Computed values

Crystal, Symmetry, Method, Remark, Mixing enthalpy with respect to P4/mmm UWN4 and P4/mmm UMoN4 [meV atom⁻¹]
U2MoWN8, I4/mmm, PBEsol+SOC, doubtful: the cell and its end members may not have kept one structure, -1.079